CoPt (space group R-3m)
functional: DFT-r2SCAN
electronic DOS in a window of about ±0.2 eV centered on the Fermi energy: 0.839 states/eV per atom
average band velocity magnitude at E<sub>F</sub>: 4.606 10⁵ m/s
spin polarization ratio near the Fermi energy: -62.22 %
maximum site-projected spin moment: 2.063 μ_B
measured: CoPt (CuAuI type, P4/mmm): ordered moment = 1.6 μB (for Co, atomically ordered)

tetragonal BaNi<sub>2</sub>As<sub>2</sub>, (100) facet, film thickness 4.2 Å
functional: DFT-PBEsol
electronic DOS in a window of about ±0.2 eV centered on the Fermi energy: 0.642 states/eV per atom

CaCu2Si2 (space group I4/mmm), (100) surface, 4.1 Å film
functional: DFT (LDA)
electronic DOS in a window of about ±0.2 eV centered on the Fermi energy: 0.595 states/eV per atom

WAlAs (space group I4mm), (110) facet, film thickness 9.3 Å
functional: DFT-PBE
electronic DOS in a window of about ±0.2 eV centered on the Fermi energy: 0.591 states/eV per atom